According to harmonic transition-state theory on rev-vdW-DF2, the reaction CH3NC(CH3)(O)NCH3* → CH3NC(CH3)O* + CH3N* on Ru(0001) (remark: this method missed its lab check on barriers) has a log10 kf(200 °C) in s⁻¹ of 10.8, a log10 kf(300 °C) in s⁻¹ of 11.3, a log10 kf(400 °C) in s⁻¹ of 11.6 and a log10 of the backward rate constant in site⁻¹ s⁻¹ at 300 °C and unit coverages of -4.5.
According to r2SCAN+rVV10, Ce-substituted Hf0.25Zr0.75O2 with the tetragonal P42/nmc structure and an Ce cation fraction of 6.25% (no applied stress, one SQS realization with cell contents Zr23Hf7Ce2O64) (remark: this method missed its lab check) has an energy above the polar orthorhombic phase (Pca2_1) of 27.8 meV per formula unit.
At the ωB97M-V//ωB97X-D3(BJ) level, the gas-phase dissociative electron attachment e⁻ + SiH2(tBu) → SiH2⁻ + tBu (remark: not checked against measurements) shows a thermodynamic threshold energy at 0 K of 1.25 eV.
According to RPBE, TiAl (P4/mmm) (L10 structure) has a lattice constant a of 4.024 Å and a cell length c of 4.104 Å.
At the PBE0-D3(BJ) on r2SCAN+rVV10 geometries level, the reaction Si-CH3 + NH3 → Si-NH2 + CH4 of one molecule with one Si-CH3 bond in methylated silica glass (SiCOH) with three Si atoms per methyl group (simulation cell Si30C10O55H30) (single typical site: bond length 1.83 Å, Si under attack with 3 O and 1 C neighbors, departing C with 3 H and 1 Si neighbors and angles to the bond of 108°, 112° and 113°) (remark: not checked against measurements; the glass is a bond-switching model) shows an energy of the unreacted molecule adjacent to the bond vs. the isolated molecule and guest-free glass of -0.24 eV.
At the PBEsol on r2SCAN geometries level, Cu on Zn's site at the intrinsic stacking fault on (111) in cubic ZnSe (zinc selenide) (F-43m, No. 216) (charge state -1) (remark: not checked against measurements) shows a dopant segregation energy at the site closest to the fault plane, taken from the side of the polar fault with the lower dopant energy, negative values meaning segregation is favored of 0.030 eV and a minimum segregation energy over sites near the planar fault, for the side of the polar fault on which the defect has the lower energy, negative if bound to the fault of 0.012 eV.
According to PBE0-D3(BJ), the gas-phase reaction ReO3(NH2) → ReO3 + NH2 has a Re-L bond length in the reactant (L = leaving ligand, bound through N) of 1.905 Å, a Wiberg-Mayer bond order to the leaving group (total) of 0.93, an inverse compliance constant of the breaking bond of 448 N/m, an atoms-in-molecules (AIM) charge on the leaving ligand in the reactant of -0.37 e and a De (frozen fragment geometries) of 416 kJ/mol.
According to harmonic transition-state theory on r2SCAN+rVV10//rev-vdW-DF2, the reaction Ti(N(CH3)2)2(NH2)(Cp)* → Ti(N(CH3)2)(NH2)(Cp)* + N(CH3)2* on N/Ti-terminated TiN(100) (remark: the same calculation in rev-vdW-DF2 missed its lab check on barriers; the barrier may be too low, as DFT didn't follow the whole path) has a log10 kf(200 °C) in s⁻¹ of 8.0, a log10 kf(300 °C) in s⁻¹ of 8.8, a log10 kf(400 °C) in s⁻¹ of 9.4 and a log10 of the backward rate constant in site⁻¹ s⁻¹ at 300 °C and unit coverages of 2.2.
According to scalar-relativistic PBE0, an isolated system of one neutral iron atom and one neutral cadmium atom (head-on approach along the lowest potential curve found, at the stated c.m. energy) (remark: not checked against measurements) has a r_min(E = 1 eV) of 2.153 Å, a r_min(E = 3 eV) of 1.927 Å, a r_min(E = 10 eV) of 1.653 Å, a r_min(E = 30 eV) of 1.385 Å, a r_min(E = 100 eV) of 1.084 Å and a r_min(E = 300 eV) of 0.832 Å.
At the DD-PBE0 on HSE06 geometries level, Ti substituting for In neighboring the O self-interstitial in bixbyite indium oxide (Ia-3, No. 206) (charge 0, spin 1/2, on the In site with 6 O at a mean 2.19 Å, about C1 symmetry, nucleus: O with 1 Ti at 1.95 Å, 1 O at 2.04 Å and 2 In at 2.12 to 2.23 Å, 2.04 Å from the atom with the most spin) (remark: this charge is never the stable one) shows a ¹⁷O isotropic hyperfine coupling constant of -73.1 MHz, an anisotropic ¹⁷O hyperfine coupling constant b (A∥ = a + 2b) of -74.3 MHz, a ¹⁷O NQCC of -4.38 MHz and a Voronoi spin population of the atom of 0.455 electrons.
According to HSE06 ΔSCF on r2SCAN geometries, an In atom (neighbours O at 2.05, 2.06, 2.13, 2.17 and 2.20 Å; nearest metal Ga at 3.07 Å) in indium gallium oxide (amorphous, 1 In per 1 Ga) (undefected host, quenched structure no. 2) (remark: not checked against measurements; a learned potential made the glass) has an In 3d binding energy relative to the average for indium in the defect-free film of -0.13 eV.
According to harmonic transition-state theory on RPBE//rev-vdW-DF2, the surface reaction ScHCl2_ads → ScCl2_ads + H_ads on Al3Sc(111), Al/Sc termination has a log10 kf(200 °C) in s⁻¹ of 11.8, a log10 kf(300 °C) in s⁻¹ of 12.0, a log10 kf(400 °C) in s⁻¹ of 12.2 and a log10 of the backward rate constant in site⁻¹ s⁻¹ at 300 °C and unit coverages of 10.8.
According to CCSD(T)//ωB97X-D3(BJ), the gas-phase dissociative electron attachment e⁻ + GeH2(OMe2) → GeH2⁻ + Me2O (remark: not checked against measurements) has a thermodynamic threshold energy at 0 K of -0.37 eV.
According to rev-vdW-DF2, the reaction CH2CH(CH2)O* → CH2CH(CH)O* + H* on Ir(111) (remark: this method missed its lab check) has a barrier height from the adsorbed reactant to the transition state of 0.83 eV.
At the scalar-relativistic r2SCAN level, an isolated system of one neutral hydrogen atom and one neutral tungsten atom (putative electronic ground state) shows an energy gap between the two lowest electronic configurations found at 0.6 Å of 0.30 eV, an energy gap between the two lowest electronic configurations found at 0.7 Å of 0.29 eV, an energy gap between the two lowest electronic configurations found at 0.8 Å of 0.37 eV, an energy gap between the two lowest electronic configurations found at 0.9 Å of 0.48 eV, an energy gap between the two lowest electronic configurations found at 1 Å of 0.60 eV and an energy gap between the two lowest electronic configurations found at 1.1 Å of 0.72 eV.
At the LDA on r2SCAN geometries level, the antiphase boundary on (110) in cubic AlSb (aluminum antimonide) (F-43m, No. 216) (translated along the interface relative to the ideal geometry) (remark: not checked against measurements) shows a planar fault energy of 413 mJ/m².